First-principles data

| formula | system | method | remark | theoretical average energy of the next-to-lowest majority-spin dopant-induced band in the gap, from the valence band edge [eV] | theoretical lowest energy of the second-lowest majority-spin impurity band in the forbidden gap, measured from the valence-band maximum [eV] | theoretical maximum energy of the second-lowest majority-spin in-gap impurity band above the VBM [eV] | filling fraction of the second-lowest in-gap impurity band in the majority-spin channel [%] | on-site V contribution to the second-lowest majority-channel impurity band in the forbidden gap [%] | contribution from atoms neighbouring the V impurity to the second-lowest-lying majority-spin defect band in the gap [%] |
|---|---|---|---|---|---|---|---|---|---|
| monoclinic β-Ga$_2$O$_3$ (C2/m) with 4.17% of the Ga atoms replaced by V (1.6×10²¹ cm⁻³) | ordered neutral dopants, site CN = 6 (O neighbors), undoped-host lattice (r2SCAN), site sym. m, w/o SOC | TASK on r2SCAN geometries | not checked against measurements | 2.67 | 2.65 | 2.69 | 100 | 86 | 9 |